| crystal | space group | case | theory | remark | vacuum work function [eV] |
|---|---|---|---|---|---|
| Sc2HfRu3 (101) | P4/mmm | 6.0 Å film | DFT (PBEsol) | - | 3.62 |
| NbPd2 (110) | I4/mmm | 4.7 Å film | optB88-vdW | - | 4.84 |
| Ti3MoPt (001) | Cmcm | 6.6 Å film | r2SCAN meta-GGA | - | 4.46 |
| Ni3Fe (0001) | P6_3/mmc | 4.0 Å film | r²SCAN+rVV10 | - | 5.04 |
| HfTaSe | P4/nmm | two-dimensional (2D) nanosheet, 2 layers | vdW-DF3-opt2 | - | 4.25 |
| Ti2Co (100) | I4/mcm | 11.6 Å film | r²SCAN+rVV10 | - | 3.07 |
| Sm2Fe2O3Se2 (100) | I4/mmm | 3.9 Å film | r2SCAN meta-GGA | - | 4.74 |
| Nb2Mo2CN3 | P2/m | (110) surface, 10.2 Å film | HSE06 hybrid DFT | - | 3.69 |
| Pd7GaAs2 (100) | I4/mmm | 7.9 Å film | DFT (PBEsol) | - | 4.68 |
| Au2In3 | - | thin film exposing the (0001) face, about 13 Å thick | GAM | - | 3.60 |
| NaCd4As3 (11-20) | R-3m | 8.9 Å film | DFT-LDA | - | 4.52 |
| Ir2O2F3 | - | (001) film, about 11 Å thick (on the ordered crystal's own axes), with Br for the outermost F | r2SCAN meta-GGA | doubtful | 6.27 |
| Sr2Cu (101) | I4/mcm | 10.3 Å film | HSEsol | - | 2.57 |
| La2IrAg (10-10) | R-3m | 12.1 Å film | r2SCAN meta-GGA | doubtful: the cells may differ in a second way, such as a distortion that only some of them made, so their differences needn't come from the stated change | 2.72 |
| WCu4Al3 | - | thin film exposing the (110) face, about 8 Å thick, with Pt for the outermost Al | BEEF-vdW | - | 4.95 |
| CaYPt2 | Fm-3m | (110) surface, 12.1 Å film | TM | - | 3.13 |